DFT results

With HISS, we obtain for Zr2TiSe4S2 (C2/m) a calculated direct band gap of 1.276 eV. Calculations on Sr2AlAsO6 (Fm-3m) with r2SCAN (remark: doubtful: two programs disagree under PBEsol) yield a calculated direct band gap of 2.210 eV. Calculations on ZnGaAsS (R3m) (biaxially strained by +1.5% in the (0001) plane) with HSE06 yield a calculated direct band gap of 1.893 eV. Calculations on Rb2Li2MgZnSe4 (C222) with evGW0@PBEsol yield a calculated direct band gap of 3.896 eV. Calculations on Sn3PtS6Se2 (P3m1) (uniaxial [11-20] strain of -2.4%) with HSE12 yield a calculated direct band gap of 2.439 eV. With HISS, we obtain for Cd2Hg3Te5 (R3m) ((0001) biaxial strain, ε_∥ = -3%, ε_⊥ = 0) a calculated direct band gap of 0.888 eV, a strain-induced change in total energy of 21.93 meV/atom and an average in-plane stress (tensile positive) of -3.595 GPa. Calculations on SrCaNI (P-3m1) with TM yield a calculated direct band gap of 1.974 eV. Calculations on KNa2Sb (Fm-3m) with LDA yield a calculated direct band gap of 0.916 eV. In the lab, KNa2Sb (Fm-3m) shows a band gap of 1.0 eV (cubic, AlCu2Mn type, p-type). With WC, we obtain for K2LiAlH6 (Fm-3m) a calculated direct band gap of 2.940 eV. Calculations on AlB4N5 (I-4m2) (+1% uniaxial strain along [110]) with PBEsol yield a calculated direct band gap of 3.481 eV. Calculations on Mg4SnSiO8 (P3m1) with TASK yield a calculated direct band gap of 4.725 eV. Calculations on AgGaSe2 (P-4m2) with GW (G0W0 from HSE06) yield a calculated direct band gap of 1.261 eV. Measurements on AgGaSe2 (chalcopyrite, I-42d) find a band gap of 1.83 eV (300 K).